compound	space group	theory	remark	result
film of NbSb$_{2}$(001) on AlGaN$_{2}$(100) [wurtzite (11-20)]	-	r²SCAN+rVV10	-	minimum atom–atom distance between film and substrate 2.10 angstrom; interface dipole potential -0.737 eV
orthorhombic TaW$_{3}$ intermetallic	Immm	DFT (r2SCAN)	-	G 131 GPa; modulus of elasticity 341 GPa
P42/nmc ZrO2(001) on P21 HfZrO4(001) [ferroelectric hafnia (100)]	-	r²SCAN+rVV10	-	work of separation 3.48 J m-2; minimum atom–atom distance between film and substrate 2.13 angstrom; interface dipole potential -0.139 eV
orthorhombic SrZrO$_{3}$(001) with a FeCo(110) overlayer	-	r²SCAN+rVV10 with HSE06 band edges	this method failed a lab check: a barrier's change between two metals on one substrate	Φ$_{Bn}$ 0.938 eV; Φ$_{Bp}$ 4.37 eV
In$_{x}$Ga$_{1-x}$As (x = 0.9375)/In$_{0.3125}$Al$_{0.125}$Ga$_{0.5625}$Sb heterojunction (substrate: In$_{0.875}$Al$_{0.125}$As(001))	-	HSE06 + SOC	-	conduction band discontinuity ΔE$_{c}$ (positive if higher in the second layer) 0.972 eV; valence band discontinuity ΔE$_{v}$ (positive if higher in the first layer) -0.701 eV; calculated energy gap of the first layer 0.322 eV; calculated energy gap of the second layer 0.593 eV
film of SbI$_{3}$(10-11) on ZnF$_{2}$(110)	-	r²SCAN+rVV10	-	work of separation 0.264 J m-2; minimum atom–atom distance between film and substrate 2.85 angstrom; interface dipole potential -1.08 eV
film of SrS(100) on NiO(100)	-	r²SCAN+rVV10	-	work of separation 0.765 J m-2; minimum atom–atom distance between film and substrate 2.62 angstrom; interface dipole potential -1.02 eV
SiGe(110) with an Al(110) overlayer	-	r²SCAN+rVV10 with HSE06 band edges	this method failed a lab check: a barrier's change between two metals on one substrate	Φ$_{Bn}$ 0.846 eV; Φ$_{Bp}$ 0.162 eV
film of NbGa$_{3}$(112) on hexagonal GaN(11-20)	-	r²SCAN+rVV10	-	minimum atom–atom distance between film and substrate 2.03 angstrom; interface dipole potential -0.111 eV
Pm-3m LaZn(110) on Fm-3m SrO(100), fit 2	-	r²SCAN+rVV10 with HSE06 band edges	this method failed a lab check: a barrier's change between two metals on one substrate	Φ$_{Bn}$ 0.526 eV; Φ$_{Bp}$ 4.25 eV
P63/mmc BN(0001) on P42/mcm AgTaF6(102)	-	r²SCAN+rVV10	-	work of separation 0.216 J m-2; minimum atom–atom distance between film and substrate 2.78 angstrom; interface dipole potential -0.122 eV
film of SnF$_{4}$(001) on orthorhombic CsPbBr$_{3}$(010)	-	r²SCAN+rVV10	-	work of separation 0.269 J m-2; minimum atom–atom distance between film and substrate 3.28 angstrom; interface dipole potential 2.21 eV